Computed values

Compound  System  Theory  Remark  Energy of the conduction valley at 0.21 of the way from Γ to Z relative to the band edge in the undoped host [eV]  Doping-induced change in the energy of the conduction valley at 0.21 of the way along Γ→Z relative to the CBM [eV]  Energy of the conduction valley at R relative to the band edge in the undoped host [eV]  Doping-induced change in the energy of the R-point electron valley above the conduction band edge [eV]
Si-doped InAlP2 (P-4m2, 6.25% of In sites substituted, 6.8×10²⁰ cm⁻³)  ordered alloy, neutral dopants in a periodic supercell, undoped r2SCAN lattice parameters, without SOC  TASK on r²SCAN geometries  not checked against measurements  0.108  0.001  0.103  -0.070